AuLaCaTe3 in C2/m, No. 12
functional: r2SCAN+rVV10
quadrupole coupling size (La): 11.4 MHz
highest NQR line (La): 2.41 MHz